gas-phase formation of GaClF2 and SnCl3F from GaF3 and SnCl4 via ligand exchange | ωB97X-D3(BJ) | Ga–Cl internuclear separation for the new bond in the first-listed product 2.09 angstrom | Mayer bond order of the new Ga-Cl bond in the first product 1.22 | q_Hirshfeld(Ga) in product 1 0.72 e | Sn–F internuclear separation for the new bond in the second-listed product 1.89 angstrom | Mayer bond order of the new Sn-F bond in the second product 0.87 | partial atomic charge of tin in the second product (Hirshfeld method) 0.65 e